Calculated properties

Compound & Space group & Case & Functional & Remark & Isotropic ⁹¹Zr HFCC [MHz] \\
\hline
monoclinic ZrO2 & P21/c & F on O's site next to Sr on Zr's site, charge 0, spin 1/2, on the O site with 3 Zr at a mean 2.09 Å, about C1 symmetry, nucleus: Zr with 7 O at 2.04 to 2.31 Å, 3.94 Å from the atom with the most spin & DD-PBE0 on HSE06 geometries & this charge is never the stable one; the isotropic part is numerically unsure by about 3 MHz; the isotropic part lacks core polarization & -8.79 \\